Calculated properties

orthorhombic MoN (#62), palladium diffusion via vacancies, replacing molybdenum, paired with a molybdenum vacancy, with b < c < a
functional: r²SCAN
remark: a structure wasn't relaxed in its final electronic state
QTAIM charge of Pd in the ground-state configuration: 0.51 e
magnetic moment of the palladium atom in the minimum-energy configuration: 0 μ_B
relaxation volume in the lowest-energy state: -2.3 Å³
minimum Pd-N distance in the ground state: 2.05 Å